{"compound": "2×1-reconstructed clean Ge(001) surface at +1.5% biaxial in-plane strain", "system": "reaction SiH3CH3(g) → SiH2CH3* + H* (dissociative adsorption) at the two atoms of one dimer (bare Ge and bare Ge), 2.64 nm² cell", "method": "r2SCAN+rVV10", "R(Si-Ge) in the transition-state geometry, new bond [Å]": 2.73, "R(H-Ge) in the transition-state geometry, new bond [Å]": 1.68, "R(Si-H) in the transition-state geometry, bond broken [Å]": 1.78, "lower bound on the magnitude of the imaginary frequency at the transition state [cm⁻¹]": 231}
{"compound": "Si(001)-(2×1) with all other surface sites capped by H", "system": "reaction SiH3CH3(g) → SiH3* + CH3* (dissociative adsorption; SiH3 goes to the Ge atom and CH3 to the Si atom) at neighbouring atoms of two dimers in one row (bare Si and bare Ge), 2.36 nm² cell", "method": "r2SCAN+rVV10", "R(Si-Ge) in the transition-state geometry, new bond [Å]": 3.17, "R(C-Si) in the transition-state geometry, new bond [Å]": 1.98, "R(Si-C) in the transition-state geometry, bond broken [Å]": 2.25, "lower bound on the magnitude of the imaginary frequency at the transition state [cm⁻¹]": 334}